First-principles data

Compound & Symmetry & Case & Theory & Remark & Result \\
\hline
Fe-substituted wurtzite GaN (16.7% cation-site substitution) & - & zero stress, single Ga40Fe8N48 SQS, monodomain state & r²SCAN+rVV10 & an electronic state is unsure & clamped-ion piezoelectric constant e33 -1.00 C/m²; internal-strain part of the piezoelectric constant e33 1.78 C/m²; clamped-ion elastic constant C33 443 GPa \\
F diffusion along the coincidence interface of Ir(111) with O-terminated α-quartz SiO2(0001) & - & matched at 13:4 surface cells, rotated by 13.9°, SiO2 strained by -0.4% and -0.4% & r2SCAN & this method missed its lab check; an idealized interface & energy of the substitutional F above the most stable state of F there 0.39 eV; energy of the pair of substitutional F and a vacancy on Ir sites above the most stable state of F there 0.17 eV \\
quartz (SiO2) & P3221 & (P(Si)–V(Si)) defect complex, spin magnetic moments of 1 and 0 μB in charge states -2 and -3, respectively, metastable in charge state -2 & HISS & one charge is never the lowest (negative U); an unsure charge correction; such values missed their lab check & emission width at 0 K (electron capture at charge -2) 0.61 eV; emission width at 0 K (hole capture at charge -3) 0.62 eV \\
vanadium on Mo's site beside O on Se's site in free-standing monolayer 2H-MoSe2 & - & - & HSE06 & such sites, shapes and spins missed their lab check & Bader charge of the V atom (charge -1) 1.45 e; distance from the O atom to its nearest neighbour, V (charge -1) 1.95 Å; Bader charge of the O atom (charge -1) -1.13 e \\
hydroxylated monoclinic HfO2(001), with 7.6 bridging OH per nm² & - & surface O atom (bonded to 2 Hf; accepting an H bond from N; 0.1 Å below the adsorbate-free surface's top heavy atom) beside reacted Zr(NMe2)4 (turned into C8H26N4Zr (with H2 from the slab, on O)), coverage 0.95 per nm² & HSE06 ΔSCF on r²SCAN+rVV10 geometries & its lab check passed, but had no case like this; other products may be lower & core-level O 1s binding energy (from the vacuum level of the adsorbate-free surface, calibrated to one measured line) 534.15 eV; core-level O 1s binding-energy shift (relative to the substrate's own line) -1.16 eV \\
indium zinc oxide (amorphous, 1 In per 1 Zn) & - & Zn atom (bonded to 4 O; to 5 O without the defect; 3.23 Å from the defect) at an O vacancy with one H 4.2 Å away (charge +1; as H on metal; the missing O was bonded to 3 In and 1 Zn; the metals nearest to the vacant site are In at 2.0 Å, In at 2.3 Å, In at 2.5 Å, Zn at 2.6 Å and Zn at 2.6 Å) & r2SCAN & not checked against measurements; a learned potential made the glass; without the cell's charged background, about 0.2 eV higher per unit of positive charge; with the core hole its sign may differ & initial-state Zn 1s binding-energy shift (relative to its element's mean in the defect-free film) 0.20 eV; initial-state Zn 1s binding-energy shift (relative to the same atom without the defect) 0.11 eV \\
subsurface interstitial N under the stepped Rh(211) surface & - & the most weakly bound atom of an adsorbed layer of 5.6 N atoms/nm² (4 per cell), with the others left on the surface, most stable site up to 2.15 Å deep & rev-vdW-DF2 & - & largest displacement of a host atom (in the cell, from all its N atoms together) 0.51 Å; strain energy of the host lattice (in the cell, from all its N atoms together) 2.12 eV \\
near-interface In_Hf in an a-HfO2/a-InGa3Zn2O8 stack & - & 0.4 Å into amorphous HfO2 from interface 1, site bonded to 6 O, E_F at the VBM of amorphous InGa3Zn2O8, vs tetragonal In and hcp Hf & HISS & one site in one model; not converged with the cell's size; a hybrid's energy for a metal is a doubtful reference; not checked against measurements & formation energy (charge +1) 5.24 eV \\
adsorbate-free α-Al2O3(0001) & - & ordered monolayer of the phosphonic acid C7H9O3P (R-PO(OH)2 → RPO3H* + H*, R = benzyl, H* on a surface anion), Γ = 5.11 molecules nm⁻², 2/cell & rev-vdW-DF2 & this kind of calculation missed its lab check; protons moved, so the layer isn't quite the equation's product; the molecules pull a cation off the surface, and may etch it & monolayer thickness (from the uncoated surface's top atom to the molecules', not counting H) 7.9 Å \\
hydrolysis of the Si–O bond in SiF3-OHf(OH)3 (hafnium silicate cluster model) by water in aqueous solution & - & associative route in pure H₂O, 3 explicit waters in addition to the reactants & ωB97M-V/SMD//B3LYP-D4 & this method missed its lab check; includes the metal's uptake of water; the metal may hold too few waters; forms with a further bridge, which can be much lower, were left out & electronic energy of the third intermediate relative to the separated reactants (adduct) -106.2 kJ/mol; electronic energy of the fourth transition state relative to the separated reactants (H transfer) -96.6 kJ/mol; electronic energy of the fourth intermediate relative to the separated reactants (adduct) -98.0 kJ/mol; electronic energy of the fifth transition state relative to the separated reactants (Si-O breaks) -80.6 kJ/mol; electronic energy of the product complex relative to the separated reactants -117.1 kJ/mol \\
Mn at the Σ3 (112)[1-10] symmetric tilt grain boundary in fcc Ir & - & 1.38 solute atoms per nm² & r2SCAN & this method missed its lab check & segregation energy from its most stable site in bulk Ir (negative if bound) (most stable site) -0.06 eV \\
intermediate in the aqueous cleavage of the Si-C bond of Si(OSiH3)2(OH)-CH3 (a cluster model of a low-k organosilicate) by water (helped by NH3) & - & 3 further explicit waters, etchant at 1 mol/L, associative path; at this point: adduct & B3LYP-D4/C-PCM & - & Si-C distance (bond to the leaving group) 1.878 Å \\
InGaZnO4 (R3m) with B on 6.25% of the Zn sites (7.7×10²⁰ cm⁻³) & - & crystal with Ga and Zn in separate layers, periodic array of neutral dopants, at the undoped r2SCAN lattice, site symmetry m, no spin-orbit coupling & r2SCAN & the same calculation in HSE06 missed its lab check; another form is close in energy, and other methods may prefer it & computed change in the band gap (undoped host with as many electrons in jellium) -0.001 eV; rise of the absorption edge (undoped host with as many electrons in jellium) 1.007 eV; optical effective mass (undoped host with as many electrons in jellium) 0.390 m_e; unscreened plasma energy (undoped host with as many electrons in jellium) 1.65 eV \\
Ti2CN & I41/amd & interstitial O, O takes a site of N and pushes that atom out, under 1 bar each of H2O and H2, if no compound forms & RPBE on rescaled r²SCAN geometries & not checked against measurements; the lowest interstitial has a host atom off its site, which may take a high barrier to reach; in the undisturbed crystal it would dissolve less, bind to vacancies much more strongly and perhaps move faster & log10 of the solubility in O atoms per host atom (100 °C) -42.9; log10 of the solubility in O atoms per host atom (400 °C) -24.5; log10 of the solubility in O atoms per host atom (800 °C) -15.9 \\
CH2CHCH on the Al-terminated (10-11) surface of Ni2Al3 & - & - & rev-vdW-DF2 & - & shortest bond from adsorbate C to surface Al 2.05 Å; C-H bond length within the adsorbate 1.10 Å; longest C-C bond length within the adsorbate 1.47 Å \\
reaction Pt(acac)2(g) + 3/4 Zn(C2H5)2(g) → Pt(s) + 3/4 Zn(g) + 7/4 Hacac(g) + 15/8 C2H4(g) + 1/2 CO(g) & - & Hacac: acetylacetone (enol), acac: acetylacetonate & CCSD(T) with measured sublimation enthalpies & - & reaction enthalpy at 298 K 0.53 eV \\
Ge(100)-(2×1) with two H atoms per dimer, one at each end & - & adsorbed product of the step Ge-H* + Sn(NMe2)4 → Ge-Sn(NMe2)3* + HNMe2, 0.78 nm⁻² coverage & r²SCAN on r²SCAN+rVV10 geometries & the product may have lower forms & shift of the vacuum level by the adsorbate (relative to the adsorbate-free surface) -0.08 eV \\
isolated zinc adatom on an unsupported 2H-WS2 monolayer & - & - & dielectric-dependent range-separated hybrid r²SCAN & such values missed their lab check & transition level above valence band (+1/0) 0.48 eV; transition level below conduction band (+1/0) 2.45 eV; transition level relative to the vacuum level (+1/0) -5.95 eV \\
Re & P63/mmc & freestanding 0.45-nm-diameter nanowire oriented along the [2-1-10] direction, 3 atoms/cell, 300 K, I ∥ wire axis & PBEsol on rescaled r²SCAN geometries & not checked against measurements; functionals differ widely on its moments & ballistic conductance 4.01 G₀; ballistic conductance per cross-sectional area 1.96 ×10¹⁵ S/m²; ratio to the bulk's ballistic conductance per area 1.69; ratio to the bulk's conductivity (at the same constant relaxation time) 1.47 \\
Si3H8* → SiH3SiHSiH3* + H* on tetragonal MoSi2(112), Si-terminated, 2.4 (CH3)3CN nm⁻² precoverage & - & A = 1.65 nm² & optB88-vdW//rev-vdW-DF2 & the same calculation in rev-vdW-DF2 missed its lab check on clean surfaces' barriers; the layer rearranges into a higher form than its reference, and a lower one may exist; the barrier may be too low, as DFT didn't follow the whole path & reverse activation barrier from the separately adsorbed products 1.63 eV \\
Na₁ on bare anatase TiO2(101) & - & - & transition-state theory on rev-vdW-DF2 with r²SCAN+rVV10's prefactor & the same calculation in r2SCAN+rVV10 missed its lab check on barriers & rate per path of hopping in the easiest direction (25 °C) 5200 s⁻¹; rate per path of hopping in the easiest direction (100 °C) 310000 s⁻¹; rate per path of hopping in the easiest direction (250 °C) 3.4e+07 s⁻¹; rate per path of hopping in the easiest direction (400 °C) 4.5e+08 s⁻¹ \\
orthorhombic-phase Hf0.5Zr0.5O2 layer contacted on both sides by W(001), with oxygen added at 6.0 atoms nm⁻² & - & W atom (bonded to 1 H at 1.87 Å, 2 O at 2.03 to 2.08 Å and 6 W at 2.72 to 3.27 Å; bonded to the added H; in the electrode's outer plane that the polarization points away from) at interstitial H (0.9 Å outside the electrode's outer plane that the polarization points away from) in a stack & PBEsol ΔSCF on r²SCAN geometries & atoms' shifts narrowly missed their lab check; one small model of the interface; the stack has a lower, rebuilt form & core-level W 4f7/2 binding energy (from the Fermi level, calibrated to one measured line) 31.52 eV; core-level W 4f binding-energy shift (relative to the mean line inside the electrode without the defect) 0.47 eV; initial-state part of the W 4f shift (relative to the mean line inside the electrode without the defect) 0.59 eV; final-state (screening) part of the W 4f shift (relative to the mean line inside the electrode without the defect) -0.12 eV \\
an N vacancy near the interface of Si3N4 on GaN(1-100) & - & 1.3 Å into the amorphous Si3N4 from interface 2, at a site bonded to 3 Si, Fermi level at the VBM of GaN, against N2 molecules & HSE06 & one site in one model; not checked against measurements & formation energy (charge 0) 3.36 eV \\
amorphous Ga2O3 & - & O atom (bonded to 3 Ga at 1.84 to 1.94 Å) (the 3rd highest in coupling of 3 such), defect-free, quenched sample 5 & HSE06 on r²SCAN geometries & such values missed their lab check; a learned potential made the glass & quadrupole coupling C_Q of ¹⁷O -4.93 MHz \\
β-Si3N4(10-10) surface with 4.5 NH2 groups and 4.5 NH groups per nm² & - & etch step (*N)3Si(NH2) + HF(g) + NH3(g) → (*N)2SiF(NH2) + *NH + NH3(g) (HF breaking the Si-N back bond, with NH3 as the proton's relay), in-plane cell area of 1.32 nm² & HSE06-D3(BJ)//r²SCAN+rVV10 & - & computed gap of the thin slab with its surface states (before the step) 4.67 eV; highest occupied level of the slab (before the step, relative to vacuum) -5.52 eV; lowest unoccupied level of the slab (before the step, relative to vacuum) -0.85 eV; computed gap of the thin slab with its surface states (after the step, with any gaseous product gone) 4.84 eV; highest occupied level of the slab (after the step, with any gaseous product gone, relative to vacuum) -5.66 eV; lowest unoccupied level of the slab (after the step, with any gaseous product gone, relative to vacuum) -0.82 eV \\
Sr-doped monoclinic Hf0.5Zr0.5O2 (P21/c) with Sr on 3.12% of cation sites and charge-compensating vacancies on 1.56% of O sites & - & Zr16Hf15SrO63 SQS supercell, one configuration, matched to the polar phase's (001) plane at -2% biaxial strain, own lowest-energy orientation & HSE06 on r²SCAN+rVV10 geometries & not checked against measurements & highest filled level relative to the polar Pca21 film's (aligned at the anions) -0.05 eV; lowest empty level relative to the polar Pca21 film's (aligned at the anions) 0.05 eV \\
aqueous cleavage of the Si-O bond of Si(OH)3-OAl(OH)3⁻ (a cluster model of a silicate of Al) by HF with H3O⁺ & - & 3 more waters included explicitly, 1 mol dm⁻³ etchant with its components already associated, proceeds associatively & PBE0-D3(BJ)/SMD//B3LYP-D4 & this method missed its lab check; includes the metal's uptake of water; the metal may hold too few waters; forms with a further bridge, which can be much lower, were left out & Gibbs energy of the fourth intermediate relative to the separated reactants (adduct, 25 °C) -14.3 kJ/mol; Gibbs energy of the product complex relative to the separated reactants (25 °C) -41.3 kJ/mol \\
monoclinic ZrO2 & - & Ga(Zr), BTE-RTA, T = 300 K, q = -1, n_def = 1e20 cm⁻³, carrier-phonon scattering not included & HSE06 (partly with r²SCAN force constants) + T-matrix and Boltzmann transport & the same calculation in r2SCAN missed its lab check on dopants that give free carriers; the defect's scattering is probably a little low; the host's anharmonic force constants fit less well than usual & phonon mean free path (below which 50% of the heat is carried) 21 nm \\
Si0.5Ge0.5(100) in which the dimer Si carries OH and the dimer Ge carries H, alternating sides along the row & - & band of the rock of CH3 bonded to N (mixed with the antisymmetric deformation of CH3 bonded to N; the highest in wavenumber of 3 such; 3 modes per cell) at the reacting site after the step O-H* + Hf(NMe2)4 → O-Hf(NMe2)3* + HNMe2, simulation cell of 1.2 nm² & PBEsol & not checked against measurements; one random arrangement of the alloy; the product may have lower forms & infrared intensity (per cell, field normal to the surface) 16 km/mol \\
amorphous InGaZnO4 with 6.9 OH per nm² & - & band of the antisymmetric N-C stretch of CH2 bonded to C and N (mixed with the rock of CH3 bonded to C; one mode per cell) at the reacting site before the step O-SiH2(NEt2)* + H2O → O-SiH2(OH)* + HNEt2 (earlier: SiH2(NEt2)2 binds at O-H and loses NEt2 as HNEt2), 1.2 nm² cell & rev-vdW-DF2 & such values missed their lab check in r2SCAN+rVV10; one small patch, and a learned potential made the glass & harmonic wavenumber 1152 cm-1 \\
amorphous 5:1:6 indium-gallium-zinc oxide & - & Ga atom (bonded to 4 O; 2.24 Å from the defect) at interstitial H (charge -1; as H on metal; nearest metals In at 1.8 Å, Ga at 2.2 Å, Zn at 2.6 Å, Zn at 2.7 Å and Ga at 2.9 Å) & r2SCAN & not checked against measurements; a learned potential made the glass; usually not the lowest form at this charge; without the cell's charged background, about 0.2 eV higher per unit of positive charge; with the core hole its sign may differ & initial-state Ga 1s binding-energy shift (relative to its element's mean in the defect-free film) 0.38 eV; initial-state Ga 1s binding-energy shift (relative to the same atom without the defect) -0.01 eV \\
GaN(0001) at θ(F) = 0.75 ML with respect to top-layer Ga & - & reaction Ga* + F* + SiI4(g) → GaI* + SiFI3(g) at a top Ga atom (originally bonded to 3 N and 3 F), cell area 1.40 nm² & ωB97M-V//r²SCAN+rVV10 & not checked against measurements; the polar slab has an unscreened field & reaction energy of the ligand's uptake -1.43 eV \\